First-principles data

The reaction O-HfCl3* + iPrOH → O-HfCl2(OiPr)* + HCl (co-reactant's ligand exchange; following O-H* + HfCl4 → O-HfCl3* + HCl; the grafted Hf is bonded to one O and one OH of the surface) on α-cristobalite SiO₂(101) with single silanols (one OH per surface Si) at 4.9 per nm² (surface supercell of 1.63 nm²) was studied in r²SCAN+rVV10, where its Hf-O internuclear distance across the new bond in the optimized product structure equals 1.95 Å.
Within rev-vdW-DF2, an ordered monolayer of the thiol C12H26S (R-SH → RS* + ½ H2, R = dodecyl) on unmodified silver (111) (coverage 4.63 molecules nm⁻², 1 per surface cell) (remark: without the metal adatoms that real thiolates bind) is found to have a number of gauche defects in the chains of 0 per cell, a ⟨N_bonds⟩ (molecule–surface) of 2 per molecule and a mean d(S_mol–Ag_surf) of 2.52 Å.
NO on fluorinated monoclinic HfO₂(001) with F_br at 7.6 nm⁻² (adsorbed without dissociation, 0.95/nm²) was studied in RPBE-D3//r²SCAN+rVV10 (remark: not checked against measurements; one of several forms of this termination; the surface is metastable, as it has a lower form), where its adsorption energy, negative when adsorption is favourable equals -0.37 eV.
An O atom (bonded to Mo; one of 2 alike) of intact adsorbed MoO2Cl2 on Si(100)-(2×1) with one NH₂ and one H coadsorbed on each dimer in a non-alternating arrangement along the row (adsorbate coverage of 0.85 per nm²) was studied in HSE06 ΔSCF on r²SCAN+rVV10 geometries (remark: its lab check passed, but had no case like this; at best metastable, as a reacted form is lower; less sure, as electrons probably drifted into a level that the hole pulls down), where its oxygen 1s ionisation energy referred to the adsorbate-free surface's vacuum level after calibration against a single measured line equals 534.79 eV.
Within LAK with a full core hole on r²SCAN geometries, an O atom (neighbours Ga at 1.87 Å (which has 4 O), Zn at 1.93 Å (4 O), In at 2.08 Å (5 O); 2.76 Å from the defect) at an O vacancy (charge +2; the missing O was bonded to 2 In and 1 Zn; nearest metals Zn at 2.0 Å, In at 2.1 Å, In at 2.3 Å, Zn at 2.7 Å and Zn at 3.1 Å) in amorphous InGaZnO4 (1 eV broadening, energy scale calibrated to ZnO's measured peak) (remark: such values missed their lab check; a learned potential made the glass) is found to have an O K-edge absorption onset at a cross section of 0.25 Mb of 531.93 eV, an absorption-weighted mean photon energy ⟨E⟩ at the O K edge from 528 to 548 eV of 538.44 eV, an energy position of peak 1 of 3 in the O K-edge X-ray absorption near-edge structure of 533.8 eV, a hν at the 2nd of 3 O K-edge absorption maxima of 536.1 eV and an O K-edge absorption peak energy (3rd of 3 peaks) of 545.5 eV.
Within r²SCAN+rVV10//rev-vdW-DF2, the reaction Ru(cymene)(tmm)* → Ru(CH2C(CH)CH2)(cymene)* + H* on Ru(0001) precovered with 10.1 H per nm² (1.59 nm² cell, cymene: p-cymene, tmm: trimethylenemethane) (remark: the same calculation in rev-vdW-DF2 missed its lab check on clean surfaces' barriers; the search may have missed a lower arrangement of the layer; the clean surface's value is doubtful) is found to have a change in transition-state energy from the clean surface, with both energies relative to the gas of 0.26 eV.
ZrO₂:Sc,F (antipolar Pbca, Sc = 3.12% of cations, F = 1.56% of anions) (zero stress, one Zr₃₁ScO₆₃F special quasirandom structure (SQS)) was studied in LDA (remark: not checked against measurements), where its ΔE vs. Pca2_1 equals -12.3 meV per formula unit.
Within scalar-relativistic CCSD(T), an isolated pair of neutral Ti and Os atoms (lowest electronic state found, relative to the separate atoms) (remark: not checked against measurements; lacks spin-orbit coupling, which matters here) is found to have an interatomic potential at 1 Å of 126.8 eV, an interatomic potential at 1.1 Å of 73.61 eV, an interatomic potential at 1.2 Å of 41.16 eV, an interatomic potential at 1.3 Å of 21.22 eV, an interatomic potential at 1.4 Å of 9.165 eV and an interatomic potential at 1.5 Å of 2.116 eV.
A Si dopant on an O site (SiO) in HfZrO₄ (hafnium zirconate) (Cmmm) (Wyckoff site 4g with 1 Hf and 2 Zr neighbors at an average distance of 2.10 Å) was studied in G0W0 from r²SCAN + r²SCAN relaxation energies (remark: the host's gap may be too narrow; the carriers probably lie mostly on the host's atoms; not converged with the cell's size; not checked against measurements), where its ε(0/2-) − Ev equals 4.43 eV.
Within scalar-relativistic ωB97M-V, an isolated pair of neutral Ta and W atoms (lowest electronic state found, classical scattering by the repulsive part of the potential, by centre-of-mass energy) (remark: not checked against measurements) is found to have an elastic momentum-transfer cross section Qm at 100 eV of 4.91 Å², an elastic momentum-transfer cross section Qm at 300 eV of 3.40 Å², an elastic momentum-transfer cross section Qm at 1000 eV of 2.10 Å² and an elastic momentum-transfer cross section Qm at 3000 eV of 1.25 Å².
A Ti interstitial (Tiᵢ) in m-zirconium(IV) oxide was studied in HSE (remark: a lower state may be missing; this method missed its lab check), where its q_max (stable charge states) equals 4 e.
Within LDA, polar orthorhombic ZrO₂ (space group Pca2_1) with 3.12% of the cations replaced by Sr and 3.12% by W (zero stress, one Zr₃₀SrWO₆₄ special quasirandom structure (SQS)) is found to have a mean static relative permittivity at constant strain of 25.6, a static dielectric constant along the long a axis at fixed strain of 22.1, a static relative permittivity εr along the b axis at constant strain of 27.8 and a static dielectric tensor component ε33 at fixed strain, with 3 along the polar axis c of 26.8.